Ti₄MoC₄ (I4/m), isolated Co solute atom
functional: r2SCAN meta-GGA
enthalpy of solution of Co: 1.13 eV
solution energy of Co at the solubility limit: 1.13 eV
change in supercell volume due to one Co atom: -3.8 Å³

Ni2HfSb (P63/mmc), (11-20) surface, slab: large
functional: the study of adsorption in BEEF-vdW (on RPBE's structures)
Bayesian error estimate σ for the adsorption energy of carbon (BEEF-vdW): 0.29 eV

In2TeS2 (I41md), (110) surface
functional: r2SCAN meta-GGA
surface energy: 0.38 J m⁻²

Sr₂Ni₉Sn (Cmmm)
functional: r2SCAN meta-GGA
modulus of rigidity (G): 56 GPa
elastic modulus: 146 GPa